Task: estimate the B3LYP-D4/C-PCM with no outer waters result for aqueous-phase [Sb(C4H4O6)(OH)(H2O)] (seesaw, singlet, ligand bound by 1 alcohol O and 1 carboxyl O, protonated at alcohol O and carboxyl O; ligand, in any protonation state: L-tartrate).
Answer: bond length from Sb to the ligand's alcohol O 2.046 Å, Sb–O_carboxyl bond distance 2.110 Å, Sb–O(hydroxo) bond length 2.020 Å and distance between antimony and the coordinated water oxygen 2.526 Å